Simulation summary

HfB2/α-Ga2O3 (0001) interface
functional: DFT (r2SCAN)
interface energy: -1.52 J/m²

zinc-blende AlSb (110)/tetragonal CuGaTe2 (110) heterojunction, lattice match 3
functional: r²SCAN+rVV10 with HSE06 band edges
remark: this method missed its lab check
valence offset (film less substrate): 0.05 eV
conduction offset (film less substrate): 0.40 eV